{"formula": "MgZnSnO4", "sg": "Cm", "xc": "TASK", "calculated widest gap near the Fermi level [eV]": 1.581, "calculated gap between filled and empty levels [eV]": 1.581}
{"formula": "monoclinic NbSeI3", "sg": "C2/c", "case": "As dopant on a Se site (AsSe), substitution level 1/8", "xc": "HSE06+D3", "calculated widest gap near the Fermi level [eV]": 1.058, "calculated gap between filled and empty levels [eV]": 1.058, "net spin moment of the cell [μB]": 1, "largest spin moment on one atom [μB]": 0.390}
{"formula": "triclinic MgHgSe2", "sg": "P1", "xc": "OFR2", "calculated widest gap near the Fermi level [eV]": 1.066, "calculated gap between filled and empty levels [eV]": 1.066}
{"formula": "Zn6Se5Te", "sg": "Cm", "case": "As substituting for Se (site 3 of 5), 1 in 15", "xc": "r²SCAN+rVV10", "calculated widest gap near the Fermi level [eV]": 1.499, "calculated gap between filled and empty levels [eV]": 0.000}
{"formula": "monoclinic ScPb2BiO6", "sg": "P2_1/c", "case": "Ge dopant on a Bi site (GeBi), substitution level 1/4", "xc": "HLE17", "remark": "doubtful: the result may have an error that comes from the set-up or the analysis", "calculated widest gap near the Fermi level [eV]": 1.362}
{"formula": "Y2Sc5InN8", "sg": "P4/mmm", "case": "neutral N vacancy (next to 1 In, 4 Sc and 1 Y), 32-atom cell", "xc": "r²SCAN", "calculated widest gap near the Fermi level [eV]": 0.210, "calculated gap between filled and empty levels [eV]": 0.000}
{"formula": "monoclinic In2Ga2PAs3", "sg": "Pm", "xc": "HSE", "calculated widest gap near the Fermi level [eV]": 0.876, "calculated gap between filled and empty levels [eV]": 0.876}
{"formula": "trigonal Ga2Al10SiAs5Sb6", "sg": "P3m1", "case": "middle dopant–dopant configuration", "xc": "HSE", "calculated widest gap near the Fermi level [eV]": 1.012, "calculated gap between filled and empty levels [eV]": 0.000}
{"formula": "CaGeO3 perovskite", "sg": "Pnma", "case": "As dopant on a Ge site (AsGe), substitution level 1/8", "xc": "r²SCAN", "calculated widest gap near the Fermi level [eV]": 2.255, "calculated gap between filled and empty levels [eV]": 0.000}
{"formula": "YAlCO", "sg": "P63mc", "case": "neutral O vacancy, 32-atom cell", "xc": "LDA", "calculated widest gap near the Fermi level [eV]": 0.608, "calculated gap between filled and empty levels [eV]": 0.608}
{"formula": "Ga2PAs", "sg": "Pm", "xc": "r²SCANh", "calculated widest gap near the Fermi level [eV]": 1.993, "calculated gap between filled and empty levels [eV]": 1.993, "experimental value": "GaP0.5As0.5 (alloy, F-43m): band gap 2.05 eV"}
{"formula": "triclinic In2GaPAs2", "sg": "P1", "case": "Ge dopant on a P site (GeP), substitution level 1/6", "xc": "HSE", "calculated widest gap near the Fermi level [eV]": 0.704, "calculated gap between filled and empty levels [eV]": 0.000}